Calculated properties

With rev-vdW-DF2//r2SCAN+rVV10, we obtain for the reaction Si2H6(g) → Si2H5* + H* (dissociative adsorption) at the two atoms of one dimer (bare Ge and bare Ge) on clean Ge-terminated Si(001)-(2×1) (2.36 nm² surface cell) (remark: r2SCAN+rVV10 missed its lab check on barriers) an activation barrier from the adsorbed state of 0.61 eV, a transition state energy with respect to the isolated reactants of 0.09 eV, a reverse barrier height E_b,rev of 1.60 eV and an effective energy barrier (largest climb from any state to any later state on the path) of 0.61 eV.